Calculated properties

Q: What does r²SCAN give for MgIn4Bi (space group #63)?
A: The interband ε2 at 3 eV is 7.4 and the interband ε2 at 5 eV is 1.6.